Simulation summary

* α-quartz SiO2 (P3221), As on O's site, net spin 0 μB at charge +1 and 1 μB at charge 0: DD-r²SCAN (remark: the spin is unsure; a lower electronic state was found; a lower state was found; such barriers missed their lab check, and real ones can be far lower) Marcus-theory energy barrier to hole capture, initial charge 0 2.06 eV
* the reaction Co(tmeda)Cl2(g) + SiCl4(g) + 3 H2(g) → CoSi(s) + tmeda(g) + 6 HCl(g), tmeda: tetramethylethylenediamine: optB88-vdW//rev-vdW-DF2 (remark: this method missed its lab check, putting depositions too far uphill) reaction energy (electronic) 2.99 eV, reaction free energy at 200 °C with each gas at 1 bar 1.45 eV, reaction free energy at 300 °C with each gas at 1 bar 1.15 eV, reaction free energy at 400 °C with each gas at 1 bar 0.84 eV
* reaction Ru(C2H5)Cp(CO)2* → Ru(C2H4)Cp(CO)2* + H* on Ru(0001) precovered with 7.5 NH per nm², in-plane cell area 1.59 nm²: rev-vdW-DF2 (remark: this method missed its lab check on clean surfaces' barriers) intrinsic activation energy of the surface step, from the adsorbed reactant 0.97 eV, saddle-point energy with respect to the gaseous reactant -0.86 eV, change in apparent activation energy relative to the clean surface, both measured from the gas phase 1.25 eV
* isolated system of one neutral potassium atom and one neutral osmium atom, lowest electronic state found, relative to the separated-atom limit: scalar-relativistic LDA (remark: not checked against measurements; lacks spin-orbit coupling, which matters here) interatomic potential at 1 Å 136.5 eV, interatomic potential at 1.1 Å 85.31 eV, interatomic potential at 1.2 Å 53.79 eV, interatomic potential at 1.3 Å 33.83 eV, interatomic potential at 1.4 Å 21.03 eV, interatomic potential at 1.5 Å 12.38 eV
* elementary step Ni(CH3CH(CH3)NCHCHNC(CH3)CH3)(ads) → Ni(ads) + CH3CH(CH3)NCHCHNC(CH3)CH3(ads) on the mixed Ni/Si-terminated NiSi(111) surface: harmonic transition-state theory on rev-vdW-DF2 (remark: this method missed its lab check on barriers; the surface itself rearranges; the saddle has no imaginary mode on a rigid slab; the barrier may be far too high, as the path may not begin at the reactant's lowest pose) log10(k_rev/s⁻¹) at 300 °C, per site at unit coverages 3.7
* nitrided SiO2/4H-SiC (polar faces), Si atom (bonded to 1 H at 1.74 Å and 4 C at 1.90 to 2.00 Å; bonded to the added H; 3.1 Å into the 4H-SiC from the interface at the Si face (0001) of 4H-SiC) at interstitial H (charge -1; 2.5 Å into the 4H-SiC from the interface at the Si face (0001) of 4H-SiC) in a stack: PBEsol ΔSCF on HSE06 geometries (remark: atoms' shifts narrowly missed their lab check; one small model of the interface; the frozen core made Si's shifts 12% too large in test molecules) Si 2p core-level shift relative to the mean binding energy inside defect-free 4H-SiC -0.38 eV, initial-state (IS) core-level shift ΔEIS of Si 2p, with the mean binding energy inside defect-free 4H-SiC taken as zero -0.30 eV, screening term in ΔEB(Si 2p), with the mean line inside the defect-free 4H-SiC taken as zero -0.08 eV
* HfF4(100) facet, reaction Hf(C2H5)2* + F* + Zn(C2H5)2(g) → Hf(C2H5)3* + ZnF(C2H5)(g) at a top Hf atom (originally bonded to 6 F), surface area of 1.52 nm² per cell: ωB97M-V//r²SCAN+rVV10 (remark: not checked against measurements) ΔE_rxn for the ligand-uptake step 1.73 eV
* (2×1)-reconstructed Si(100) surface with each dimer atom capped by one H, Hf atom (in Br3Hf; bonded to 3 Br, and to Si of the surface) of the adsorbed product of the step Si-H* + HfBr4 → Si-HfBr3* + HBr, coverage 0.85 × 10¹⁴ cm⁻²: r²SCAN on r²SCAN+rVV10 geometries (remark: the product may have lower forms; less sure, as electrons probably drifted into a level that the hole pulls down) Q_Bader of Hf (final state, incl. core-hole charge) 1.65 e, gain in QTAIM electron population of the adsorbate due to the core hole (exaggerates the charge transfer) 0.70
* vacant N site near the boundary between SiO2 and GaN(1-100), 4.4 Å inside the GaN layer from interface no. 2, 4-fold Ga coordination: HISS (remark: one site in one model; the same calculation in HSE06 missed its lab check) Hubbard U of the defect level, U_eff, with q = +2 as the middle charge state 0.00 eV, Hubbard U of the defect level, U_eff, with q = +1 as the middle charge state 2.73 eV, Hubbard U of the defect level, U_eff, with q = 0 as the middle charge state 0.18 eV
* amorphous HfO2 with 6.7 OH per nm², reaction [C2H5O]* + MoCl5 → Cl* + [C2H5O]MoCl4 at a full inhibitor layer of ethanol (bound by EtOH + OH* → C2H5O* + H2O; 5.9 per nm²), 1.19 nm² cell: r²SCAN+rVV10 (remark: an unconfirmed saddle; one patch of a glass that a learned potential made) atoms-in-molecules (AIM) charge of the reacting Hf atom at the transition state 2.71 e, atoms-in-molecules (AIM) charge of the reacting O atom at the transition state -1.12 e, atoms-in-molecules (AIM) charge of the reacting Mo atom at the transition state 2.21 e, atoms-in-molecules (AIM) charge of the reacting Cl atom at the transition state -0.59 e
* intralayer Cr interstitial in free-standing monolayer 2H-MoSe2: rev-vdW-DF2 (remark: the same atoms are lower as another defect; such values missed their lab check) acceptor ionization energy (0/-) 1.44 eV, (0/-) thermodynamic transition level below the conduction band edge 0.05 eV, defect level ε(0/-1) with respect to the vacuum level -4.09 eV
* reaction SiClN(C(CH3)(NCH3))(CH3)* → Me-amd* + SiCl* on Sc/Si-terminated ScSi(010) (axes c < a < b), Me-amd: N,N'-dimethylacetamidinate: harmonic transition-state theory on rev-vdW-DF2 (remark: this method missed its lab check on barriers; the program warned about an electronic state; the barrier may be far too high, as the path may not begin at the reactant's lowest pose; no saddle was found on the path; further bonds break past the saddle) log10(k1/s⁻¹), forward step, T = 200 °C 5.8, log10(k1/s⁻¹), forward step, T = 300 °C 7.2, log10(k1/s⁻¹), forward step, T = 400 °C 8.2
* gas-phase reaction TaMeF4 → TaMeF3 + F: PBE0-D3(BJ) enthalpy of bond dissociation at 298 K 576.8 kJ/mol, reaction entropy ΔSr (298 K, 1 bar) 148 J/(mol K)
* free-standing (010) slab of monoclinic (P21/c) ZrO2 with 6 cation layers, 2 NH3 adsorbed on each surface per 27 Å² cell: r²SCAN+rVV10 (remark: the same calculation in HSE06 missed its lab check; sensitive to the arrangement of H; the k-mesh can miss a band edge) ionization energy from the bulk VBM averaged over both surfaces 4.83 eV
* amorphous H12Si108 (a-Si:H, 10 at.% H), reaction Si-Si + NH3 → Si-NH2 + H-Si of one molecule with one Si-Si bond, at a 2.36 Å bond chosen as representative, where the Si under attack is bound to 4 Si and the departing Si to 4 Si, the latter's back bonds at 88°, 102° and 111° to the bond: transition-state theory on r²SCAN+rVV10 (remark: not checked against measurements; a learned potential made the glass; other bonds change too; some cells of the glass have a lower form; may be several orders of magnitude too high; a higher saddle may lie on the way; no tunnelling or back reaction) lg r at 25 °C (reaction frequency r per bond in s⁻¹, gas uptake equilibrated at 1 bar) -49.1
* vapor-phase conversion of Pt(CH2CHCH2)2 into PtH(CH2CHCH2)2(NH2) via NH3 oxidative addition: transition-state theory with Eckart tunneling on CCSD(T)//ωB97X-D3(BJ) (remark: the same calculation in ωB97M-V missed its lab check on rates; may be far slower at low pressure; its basis overbinds saddles with such heavy atoms, so the barrier is probably too low) log₁₀ of the rate coefficient in cm³ molecule⁻¹ s⁻¹ at 100 °C in the high-pressure limit -36.7, log₁₀ of the rate coefficient in cm³ molecule⁻¹ s⁻¹ at 200 °C in the high-pressure limit -31.6, log₁₀ of the rate coefficient in cm³ molecule⁻¹ s⁻¹ at 300 °C in the high-pressure limit -28.3, log₁₀ of the rate coefficient in cm³ molecule⁻¹ s⁻¹ at 400 °C in the high-pressure limit -25.9
* gas-phase abstraction pathway from ZnCl2 + CH3 to ZnCl + CH3Cl: ωB97X-D3(BJ) reacting Zn-Cl bond length in reactant 1 2.08 Å, Mayer bond order of the reacting Zn-Cl bond in the first reactant 1.10, Zn Hirshfeld charge (first reactant) 0.56 e
* a regular In-O bond near the interface of amorphous SiO2 on amorphous InGaZnO4 (model 2), 0.2 Å into the amorphous SiO2 from interface 2, total charge 0, reaction: In-O + H2 → In-H + H-O: hybrid DFT (HSE06) (remark: one path at one site in one model; may include a change elsewhere in the stack; not checked against measurements) EIS − E(site⁰) − E(H2, gas) 0.04 eV, transition-state energy relative to the isolated neutral site and gas-phase H2 1.27 eV, final-state energy, EFS, with the bare neutral site and H2 in the gas phase as the energy zero 0.98 eV
* adsorbed cyclo-CH2CH2CH2CH2CH2 on the (111) surface of nickel: r²SCAN+rVV10//rev-vdW-DF2 (remark: the same calculation in rev-vdW-DF2 missed its lab check) adsorbate binding energy (negative = attractive) -0.64 eV, reaction energy of formation from gaseous CH4 and gaseous H2 3.28 eV
* the gas-phase reaction SbF3 + NH3 → SbF2(NH2) + HF: r²SCAN-D4//PBE0-D3(BJ) (remark: not checked against measurements; the saddle lies below the separated products; the barrier from the reactants' complex may be much higher) Δ‡H (one step, 298 K, from separated reactants) 22.0 kJ/mol
* isolated system of one neutral hydrogen atom and one neutral tantalum atom, lowest-energy electronic solution found, classical scattering integral over the repulsive part of the pair potential, energy as ECM: scalar-relativistic LDA (remark: not checked against measurements) diffusion cross section at 100 eV 1.17 Å², diffusion cross section at 300 eV 0.574 Å², diffusion cross section at 1000 eV 0.223 Å², diffusion cross section at 3000 eV 0.0827 Å²
* monoclinic IGZO (InGaZnO4) (P2/m, no. 10), interstitial Co (Co_i) diffusion, with its cations ordered, path: the lowest for long-range travel along one line, charge +2: DFT (r2SCAN) (remark: a rival form or path lies close; the supercell may bias an open shell's anisotropy; not checked against measurements) rate of change of the diffusion barrier with equibiaxial tensile strain in the (001) plane -78 meV/%, change in migration barrier per unit tensile strain, uniaxial stress along [100] -49 meV/%
* gaseous TaF5(CO), name: carbonylpentafluorotantalum: ωB97X-D3(BJ) zero-point vibrational energy (ZPVE) 0.507 eV, min. harmonic vib. freq. 74 1/cm, highest harmonic frequency 2327 1/cm
* reaction MoCpCl* → MoCl* + (Cp)* on Mo(110): harmonic transition-state theory on RPBE//rev-vdW-DF2 log10(k1/s⁻¹), forward step, T = 200 °C 8.7, log10(k1/s⁻¹), forward step, T = 300 °C 9.4, log10(k1/s⁻¹), forward step, T = 400 °C 10.0, log10(k_rev/s⁻¹) at 300 °C, per site at unit coverages 11.4
* the gas-phase ion-pair formation e⁻ + GaMe2Ph → GaMe2⁺ + Ph⁻ + e⁻: ωB97M-V//ωB97X-D3(BJ) (remark: not checked against measurements) thermochemical onset at 0 K 8.51 eV
* InAs (F-43m) with Ge on 1.56% of the In sites (2.8×10²⁰ cm⁻³), periodic array of neutral dopants, at the undoped r2SCAN+rVV10 lattice, site symmetry -43m: DFT (r2SCAN) (remark: not checked against measurements) mean radius R1 of the first coordination shell of Ge 2.515 Å, deviation of the germanium position from the ideal site 0.00 Å, ⟨dNN⟩ of the replaced atom in the pure host 2.634 Å
* the gas-phase dissociative ionization e⁻ + WF6(NMe3) → WF6 + NMe3⁺ + 2 e⁻: r²SCAN-D4//ωB97X-D3(BJ) (remark: not checked against measurements) thermochemical onset at 0 K 7.94 eV
* the reaction CCHCHCHCHC* → CCHCHCHCC* + H* on Ir(111) precovered with 5.8 O per nm², 1.03 nm² cell: RPBE//rev-vdW-DF2 (remark: the barrier may be too high, as the path starts above the reactants' lowest state) intrinsic activation energy of the surface step, from the adsorbed reactant 1.97 eV, activation barrier for the back reaction starting from separately adsorbed products 1.38 eV, change in apparent activation energy relative to the clean surface, both measured from the gas phase 1.44 eV
* beta-silicon nitride, P_Si-C_Si associate, charge -3, atom: P with 3 N at 1.53 to 1.72 Å and 1 C at 1.79 Å, part of the defect: HSE06 ΔSCF on r²SCAN geometries (remark: such values missed their lab check, which had only other elements) P 2p BE shift referenced to the phosphorus-on-silicon defect with charge +1 -3.77 eV
* reaction TiCpCl2* + AlH(CH3)2Cl* → Ti(CH3)CpCl2* + AlH(CH3)Cl* on Al-terminated Al3Ti(110): rev-vdW-DF2 (remark: a much lower path may exist) Al-C bond length in the transition state (breaking bond) 2.72 Å, transition-state Ti–C distance for the bond being formed 2.18 Å, ν_imag of the transition state (magnitude, slab frozen) 134 1/cm, net adsorbate charge at the transition state from Bader analysis -1.07 e, zero-point energy correction to the forward activation energy 0.04 eV
* amorphous mixed oxide of indium, gallium and zinc in the atomic proportions 1:1:4, O atom (neighbours Zn at 1.94 Å (which has 4 O), Zn at 1.95 Å (4 O), Zn at 2.01 Å (4 O), Zn at 2.02 Å (3 O); 2.6 Å from the defect) at an O vacancy (charge 0; the missing O was bonded to 1 In and 3 Zn; nearest metals Zn at 1.5 Å, Zn at 1.7 Å, In at 1.9 Å, Zn at 2.5 Å and Zn at 3.6 Å), 1 eV line broadening, absolute energy scale set by the measured peak of ZnO: r²SCAN with half a core hole (remark: such values missed their lab check; a learned potential made the glass) leading-edge position of the O K-edge XAS at σ_abs = 0.25 Mb 532.17 eV, normalized first moment of the O K-edge XAS spectrum over 528–548 eV 538.76 eV, energy of the sole O K-edge XANES peak 536.5 eV
* amorphous mixed oxide of indium, gallium and zinc in the atomic proportions 1:1:2, H atom (of a hydroxyl; nearest O at 0.981 and 1.88 Å; its O has In at 2.12 Å (which has 5 O), In at 2.17 Å (5 O)) at interstitial H (charge -1; as a hydroxyl; nearest metals In at 2.5 Å, In at 2.6 Å, In at 2.8 Å, Zn at 2.8 Å and Ga at 3.0 Å): HSE06 on r²SCAN geometries (remark: such values missed their lab check, which had only other elements; a learned potential made the glass; metals trap two of the electrons, and in HSE06 such forms are almost never as stable as charge +1; includes a lasting rearrangement of the glass) nuclear quadrupole coupling constant C_Q of ²H 0.245 MHz, ηQ 0.05